Within HSE06, Cu2HgPbTe4 (I-42m) is found to have a heat of formation of -0.21 eV per atom.
Within r2SCAN+rVV10, tetragonal TaMoIr2 (I-4m2, no. 119) (remark: doubtful: it includes the strain energy of another functional's geometry) is found to have a heat of formation of -0.37 eV per atom.
Within PET-OMAD-S (machine-learned potential), orthorhombic Cs2PbBrCl2I (Imm2, no. 44) is found to have a heat of formation of -1.55 eV per atom.
tetragonal K2ZrBr5I (I4mm, no. 107) was studied in PET-MAD-S 1.6 (machine-learned potential), where its heat of formation equals -1.88 eV per atom.
monoclinic Hf3ZnCd2Ga6 (C2/m, no. 12) was studied in r2SCAN, where its heat of formation equals -0.32 eV per atom.
monoclinic Mg2BN2Br (C2/c, no. 15) was studied in SCAN+rVV10, where its heat of formation equals -1.38 eV per atom.
Mg2Hf3Cu (P4/mmm) was studied in r2SCAN, where its heat of formation equals 0.12 eV per atom.
CoCuW2P4 (P-3m1) was studied in r2SCAN+rVV10, where its heat of formation equals -0.37 eV per atom.
IrRhCdIn (F-43m) was studied in RPA@r2SCAN, where its heat of formation equals -0.21 eV per atom.
Mg6S5Se (C2/m) was studied in PBEsol, where its heat of formation equals -1.45 eV per atom.
trigonal BaCaZn2Al2 (P-3m1, no. 164) was studied in LAK (remark: doubtful: it includes the strain energy of another functional's geometry), where its heat of formation equals -0.27 eV per atom.
rhombohedral CaMgPt2O6 (R3, no. 146) was studied in MACE-MPA-0+D3(BJ) (machine-learned potential), where its heat of formation equals -1.60 eV per atom.
Within r2SCAN, Lu2S3 (P21/m) is found to have a heat of formation of -2.30 eV per atom.
Within PBEsol, orthorhombic KSc2F7 (Cmmm, no. 65) is found to have a heat of formation of -3.78 eV per atom.
orthorhombic Ta3Nb3Cd3Ag (Amm2, no. 38) was studied in PET-MAD-S 1.6 (machine-learned potential), where its heat of formation equals 0.12 eV per atom.
SrMnCoAs2 (F222) was studied in SevenNet-0 (machine-learned potential), where its heat of formation equals -0.61 eV per atom.
Within HSE06, orthorhombic HfW3B4 (Pmm2, no. 25) (remark: doubtful: it includes the strain energy of another functional's geometry) is found to have a heat of formation of -0.53 eV per atom.
KRbNa2ZrS3Se (Cm) was studied in MACE-MPA-0 (machine-learned potential), where its heat of formation equals -1.30 eV per atom.
monoclinic BaPbS2 (Pm, no. 6) was studied in AM05, where its heat of formation equals -1.28 eV per atom.
rhombohedral SnGePAs (R3m, no. 160) was studied in r2SCAN, where its heat of formation equals 0.15 eV per atom.
Au2Ga2Se3Te (C2) was studied in r2SCAN, where its heat of formation equals -0.36 eV per atom.
WVSiGe (Pmm2) was studied in HSE06 (remark: doubtful: it includes the strain energy of another functional's geometry), where its heat of formation equals -0.06 eV per atom.
ScMoN3 (Cmcm) was studied in r2SCAN, where its heat of formation equals -1.02 eV per atom.
Within LAK, orthorhombic Cu2HgPbS2Te2 (Fmm2, no. 42) (remark: doubtful: it includes the strain energy of another functional's geometry) is found to have a heat of formation of -0.18 eV per atom.
Within rVV10, CdZn3Se4 (P-43m) (remark: doubtful: it includes the strain energy of another functional's geometry) is found to have a heat of formation of -0.64 eV per atom.
Within HSE06, ZnIn2GeN4 (I-42m) is found to have a heat of formation of -0.05 eV per atom.
monoclinic YAgSe2 (P2/m, no. 10) was studied in rMS-RPBEl, where its heat of formation equals -1.21 eV per atom.
Zn2Al2Se3Te2 (P-3m1) was studied in vdW-DF3-opt2, where its heat of formation equals -0.49 eV per atom.
Au2SbSn (Pm) was studied in MACE-MPA-0 (machine-learned potential), where its heat of formation equals -0.11 eV per atom.
Within vdW-DF3-opt1, orthorhombic Ga3AlNAs3 (Pmm2, no. 25) (remark: doubtful: it includes the strain energy of another functional's geometry) is found to have a heat of formation of -0.35 eV per atom.
hexagonal LaAgCuZn3 (P-6m2, no. 187) was studied in PET-MAD-S 1.6 (machine-learned potential), where its heat of formation equals -0.31 eV per atom.
TaIrSi (F-43m) was studied in vdW-DF-C09 (remark: doubtful: it includes the strain energy of another functional's geometry), where its heat of formation equals -0.68 eV per atom.